Computed values

SiF3-NHSiH3 + NH4⁺/HF2⁻ reaction in water (Si–N cleavage, silicon nitride cluster model), reactants plus 3 explicit H2O, preformed etchant complex conc. 1 M, associative mechanism, alt. to lowest path found by ωB97M-V/C-PCM//B3LYP-D4 (remark: this method missed its lab check; rough, as a constrained structure stands in for a saddle; the vibrations don't confirm a saddle; ωB97M-V's Si-N barriers are far below those from measured etch rates) → largest free energy barrier at 25 °C measured from the reactants or any preceding minimum 34.4 kJ/mol
cleavage of the In–O bond by aqueous OH⁻ in the InCl2(H2O)-OIn(OH)2(H2O) cluster model of In2O3, 3 additional explicit water molecules, 1 M etchant, hydrolysis by r2SCAN-D4/SMD//B3LYP-D4 (remark: this method missed its lab check; the metal has fewer neighbors than in many solids, so may react far more easily than its film; the metal may hold too few waters; ωB97M-V's barriers on metals are below measured ones; forms with a further bridge, which can be much lower, were left out) → largest free energy barrier at 25 °C measured from the reactants or any preceding minimum 27.2 kJ/mol, log10 k (Eyring, per bond, k in s⁻¹, 25 °C, 1 M etchant) 8.0
Zn-S bond oxidation in an aqueous medium with H2O2 as the oxidizing agent (ZnS represented by a Zn(OH)(H2O)2-SH cluster), 3 additional explicit water molecules, 1 M etchant, stepwise oxidation, alternative to the lowest pathway found by r2SCAN-D4/SMD//B3LYP-D4 (remark: this method missed its lab check; the metal has fewer neighbors than in many solids, so may react far more easily than its film; the metal may hold too few waters; ωB97M-V's barriers on metals are below measured ones) → largest free energy barrier at 25 °C measured from the reactants or any preceding minimum 67.1 kJ/mol
OH⁻-induced Ge-H bond rupture in the GeH(SiH3)2-H cluster of SiGe, with N(CH3)4⁺, in water, 3 additional explicit water molecules, 1 M preassociated etchant, direct pathway without adduct formation by ωB97M-V/SMD//B3LYP-D4 (remark: this method missed its lab check; rough, as its top isn't a saddle; ωB97M-V's barriers for Ge and SiGe are far above those from measured etch rates) → largest free energy barrier at 25 °C measured from the reactants or any preceding minimum 124.4 kJ/mol, log10 of the per-bond transition state theory rate in s⁻¹ at 25 °C with 1 M preformed etchant complex -9.0
the aqueous oxidation of the Si-Si bond of SiF3-SiH3 (a cluster model of silicon) by H2O2 with F⁻, 3 further explicit waters, etchant at 1 mol/L, its parts already together, an alternative to the lowest path found, multistep oxidation by ωB97M-V/SMD//B3LYP-D4 (remark: this method missed its lab check) → largest free energy barrier at 25 °C measured from the reactants or any preceding minimum 37.8 kJ/mol
the aqueous cleavage of the In-N bond of In(OH)F(H2O)-NHIn(OH)2(H2O) (a cluster model of InN) by F⁻, 3 further explicit waters, etchant at 1 mol/L, a path on which the metal first binds the new group by ωB97M-V/C-PCM//B3LYP-D4 (remark: this method missed its lab check; the metal has fewer neighbors than in many solids, so may react far more easily than its film; the metal may hold too few waters; ωB97M-V's barriers on metals are below measured ones; forms with a further bridge, which can be much lower, were left out) → largest free energy barrier at 25 °C measured from the reactants or any preceding minimum 77.1 kJ/mol, log10 k (Eyring, per bond, k in s⁻¹, 25 °C, 1 M etchant) -0.7
SiF3–AsH2 cluster model of As-doped silicon with its Si–As bond cleaved by HF2⁻ in aqueous solution, 3 additional explicit H₂O, etchant at 1 mol L⁻¹, associative reaction path by ωB97M-V/SMD//B3LYP-D4 (remark: this method missed its lab check; rough, as its top isn't a saddle) → largest free energy barrier at 25 °C measured from the reactants or any preceding minimum 32.2 kJ/mol, log10 k (Eyring, per bond, k in s⁻¹, 25 °C, 1 M etchant) 7.1, log10 of the bimolecular Eyring rate constant per bond (L mol⁻¹ s⁻¹, 25 °C, dilute limit) 7.1
aqueous-phase reaction SiF3-OSiH3 + H2O (+ CH3COOH) breaking the Si-O bond (cluster model of SiO2), 3 additional explicit H₂O, etchant at 1 mol L⁻¹, associative reaction path by ωB97M-V/C-PCM//B3LYP-D4 (remark: this method missed its lab check) → largest free energy barrier at 25 °C measured from the reactants or any preceding minimum 38.2 kJ/mol, log10 k (Eyring, per bond, k in s⁻¹, 25 °C, 1 M etchant) 6.1
gallium silicate model compound SiF3-OGa(OH)2(H2O) undergoing Si–O rupture through acidic hydrolysis with H3O⁺ in aqueous medium, 3 additional explicit H₂O, etchant at 1 mol L⁻¹, associative reaction path by ωB97M-V/SMD//B3LYP-D4 (remark: this method missed its lab check; the metal has fewer neighbors than in many solids, so may react far more easily than its film; the metal may hold too few waters; forms with a further bridge, which can be much lower, were left out) → largest free energy barrier at 25 °C measured from the reactants or any preceding minimum 34.5 kJ/mol, log10 k (Eyring, per bond, k in s⁻¹, 25 °C, 1 M etchant) 6.8
cleavage of the Si–Ge bond by aqueous OH⁻ in the SiH2(GeH3)-GeH3 cluster model of SiGe, 1 further explicit water, etchant at 1 mol/L, an alternative to the lowest path found, direct path with no adduct by LC-ωPBE-D3(BJ)/SMD//B3LYP-D4 (remark: this method missed its lab check; with so few waters the barrier may be far off; ωB97M-V's barriers for Ge and SiGe are far above those from measured etch rates) → largest free energy barrier at 25 °C measured from the reactants or any preceding minimum 48.9 kJ/mol
cleavage of the Si–O bond in Si(CH3)(OH)2-OSi(OH)3, a molecular model of low-k organosilicate glass, by aqueous H3PO4 + H3O⁺, associative reaction path, 1 M etchant as a preformed complex, 3 added explicit waters by PBE0-D3(BJ)/SMD//B3LYP-D4 (remark: this method missed its lab check) → largest free energy barrier at 25 °C measured from the reactants or any preceding minimum 81.7 kJ/mol, log10 of the per-bond transition state theory rate in s⁻¹ at 25 °C with 1 M preformed etchant complex -1.5
Si-O bond breaking by H3PO4(aq) plus H3O⁺(aq) in SiO2 modeled as a Si(OSiH3)(OH)2-OSiH3 cluster, reactants plus 3 explicit H2O, preformed etchant complex conc. 1 M, associative mechanism, alt. to lowest path found by r2SCAN-D4/SMD//B3LYP-D4 (remark: this method missed its lab check) → largest free energy barrier at 25 °C measured from the reactants or any preceding minimum 76.8 kJ/mol
the aqueous oxidation of the Si-C bond of Si(OH)F2-CH3 (a cluster model of a low-k organosilicate) by H2O2, 3 further explicit waters, etchant at 1 mol/L, an alternative to the lowest path found, multistep oxidation by ωB97M-V/SMD//B3LYP-D4 (remark: this method missed its lab check) → largest free energy barrier at 25 °C measured from the reactants or any preceding minimum 149.1 kJ/mol
acidic Ge–O hydrolysis (cluster: Ge(OH)-OGeOH, model for: GeO, etchant: aq. H3O⁺), 3 additional explicit water molecules, 1 M etchant, associative pathway, not the lowest path found by ωB97M-V/SMD//B3LYP-D4 (remark: this method missed its lab check) → largest free energy barrier at 25 °C measured from the reactants or any preceding minimum 29.4 kJ/mol
cleavage of the Si–O bond by H3PO4 in water for the Si(OH)F2-OSiH3 cluster model of SiO2, 4 additional explicit H₂O, etchant at 1 mol L⁻¹, associative reaction path by r2SCAN-D4/SMD//B3LYP-D4 (remark: this method missed its lab check) → largest free energy barrier at 25 °C measured from the reactants or any preceding minimum 43.9 kJ/mol, log10 k (Eyring, per bond, k in s⁻¹, 25 °C, 1 M etchant) 5.1
aqueous-phase rupture of the Si-H bond of the Si model SiH2(SiH3)-H by F⁻ accompanied by NH4⁺, associative reaction path, 1 M etchant as a preformed complex, 3 added explicit waters by PBE0-D3(BJ)/SMD//B3LYP-D4 (remark: this method missed its lab check) → largest free energy barrier at 25 °C measured from the reactants or any preceding minimum 85.9 kJ/mol, log10 of the per-bond transition state theory rate in s⁻¹ at 25 °C with 1 M preformed etchant complex -2.3